Computed values

rev-vdW-DF2 gives the band of the Si-O stretch of OH bonded to Ga and Si (one mode per cell) at the reacting site after the step O-SiMe3* + GaMe3 → O-GaMe2* + SiMe4 (earlier: SiMe3(NMe2) binds at O-H and loses NMe2 as HNMe2) on α-cristobalite SiO2(101) with 4.9 single silanols per nm² (1.6 nm² cell) (remark: the product may have lower forms) a mean length of the stretching bonds of 1.674 Å.